Simulation summary

At the r2SCAN+rVV10 level, tricarbonyl(trimethylenemethane)ruthenium adsorbed on a full inhibitor layer of bis(dimethylamino)dimethylsilane (bound by SiMe2(NMe2)2 + H* → SiC4H12N* + C2H7N; 2.0 per nm²), less one molecule per cell, on β-Si3N4(0001) with 6.0 OH and 6.0 NH per nm² (1.50 nm² cell) (remark: the slab has a lower form) shows a shortest distance from the molecule's Ru to the surface's H of 2.76 Å, a height of the precursor's Ru above the undisturbed layer's top heavy atom of 0.7 Å and a net Bader charge of the adsorbed molecule of 0.02 e.

At the r2SCAN+rVV10 level, (benzene)(1,3-cyclohexadiene)ruthenium adsorbed on amorphous Al2O3 surface with an OH density of 7.2 nm⁻² (1.11 nm² cell) (remark: includes a surface proton's move; one patch of a glass that a learned potential made; the slab has a lower form) shows a shortest distance from the molecule's Ru to the surface's H of 2.74 Å and a net Bader charge of the adsorbed molecule of 0.03 e.